Bi5SbTe4S5 (space group Cm) by rev-vdW-DF2 → E_mix (ref. Bi5SbTe9 and Bi5SbS9, both Cm) 23.63 meV atom⁻¹
Bi5SbTe8S (space group Cm) by r2SCAN+D4 (remark: doubtful: it includes the strain energy of another functional's geometry) → E_mix (ref. Bi5SbTe9 and Bi5SbS9, both Cm) 12.26 meV atom⁻¹